First-principles data

| formula | space group | functional | remark | B_0 [GPa] | lab value |
|---|---|---|---|---|---|
| Zn2AuTa3 | #123 | DFT-PBEsol | - | 187 | - |
| ordered BaHf0.75Ti0.25O3 | #38 | DFT-PBEsol | - | 157 | - |
| HfGe3S2Se6 | #6 | rVV10 | - | 28 | - |
| TaCr5 | #191 | PET-OMat-S (machine-learned potential) | - | 215 | - |
| Cd2AgSc | #225 | DFT (LDA) | - | 99 | - |
| ordered Mg0.25Cd0.75S0.5Te0.5 | #42 | MACE-MPA-0+D3(BJ) (machine-learned potential) | - | 48 | - |
| AuCo7 | #225 | MACE-MPA-0 (machine-learned potential) | - | 191 | - |
| Au3Hf2Mg | #123 | DFT-PBEsol | - | 118 | - |
| Ag3Pt2Sr | #191 | DFT-PBEsol | - | 112 | - |
| La2Gd2ON3 | #6 | SevenNet-l3i5 (machine-learned potential) | - | 136 | - |
| Sc6TeS12 | #148 | SevenNet-0 (machine-learned potential) | - | 71 | - |
| TlRuBa2O6 | #225 | MACE-MPA-0 (machine-learned potential) | not the ground state | 110 | - |
| InGa4P5 | I-4 | GFN1-xTB (tight binding) | - | 72 | - |
| ScFBrI | #160 | SevenNet-l3i5+D3(BJ) (machine-learned potential) | - | 23 | - |
| Zn2Ru2YC | #123 | DFT-PBEsol | - | 177 | - |
| In2AgCa | #160 | DFT-PBEsol | - | 45 | - |
| chalcopyrite CuGaSe2 | I-42d | PET-OMAD-S (machine-learned potential) | - | 67 | bulk modulus 71 GPa (chalcopyrite) |
| ordered KLiMg0.5Zn0.5Te2 | #8 | PET-OMat-S+D3(BJ) (machine-learned potential) | - | 25 | - |
| TaAlPb2O6 | #225 | vdW-DF2 | - | 160 | - |
| ordered GaAs0.25P0.25Sb0.5 | #82 | HSE12 | - | 68 | - |
| MgNbCo2 | P4/mmm | PET-OMat-S (machine-learned potential) | - | 109 | - |
| BaTiSe3 | P4mm | SOGGA | - | 62 | - |
| InCuAgY | #216 | DFT-PBEsol | - | 94 | - |
| Pd2SO | #69 | DFT-PBEsol | - | 135 | - |
| Lu2CaO4 | #227 | PET-OMat-S+D3(BJ) (machine-learned potential) | - | 125 | - |
| FeWF6 | Fm-3m | PET-OMat-S (machine-learned potential) | - | 74 | - |
| PtHfSi | #216 | DFT (r2SCAN) | - | 177 | - |
| MgAgYLa | #99 | DFT-PBEsol | - | 50 | - |
| Na2TlBiI4Br2 | P1 | DFT-PBEsol | - | 14 | - |
| WVZr | #129 | DFT-PBEsol | - | 157 | - |
| Hg2CdSSe2 | #36 | PET-OMat-S (machine-learned potential) | - | 45 | - |
| ordered Ba0.25Sr0.75Mg | #229 | hybrid DFT (HSE06) | - | 19 | - |